Calculated properties

| crystal | case | functional | remark | initial-state O 1s binding-energy shift (relative to its element's mean in the defect-free film) [eV] | initial-state O 1s binding-energy shift (relative to the same atom without the defect) [eV] |
|---|---|---|---|---|---|
| amorphous InGaZnO<sub>4</sub> | O atom (bonded to 2 Ga and 1 Zn; 3.84 Å from the defect) at an O vacancy holding one H (charge -1; as H on metal; the missing O was bonded to 3 In and 1 Ga; nearest metals In at 1.6 Å, In at 1.8 Å, In at 2.2 Å, Zn at 3.5 Å and Ga at 3.6 Å) | DFT (r2SCAN) | not checked against measurements; a learned potential made the glass; metals trap two of the electrons, and in HSE06 such forms are almost never as stable as charge +1; without the cell's charged background, about 0.2 eV higher per unit of positive charge; with the core hole its sign may differ | 0.47 | 0.04 |